Simulation summary

gold at the Σ3 (110) twist boundary in body-centered cubic molybdenum, one impurity atom per 0.84 nm² / RPBE (remark: only its sign in r2SCAN was checked against measurements) / Rice-Wang embrittlement energy per solute atom, signed negative for embrittlers and positive for cohesion enhancers, solute not redistributed after cleavage: -1.31 eV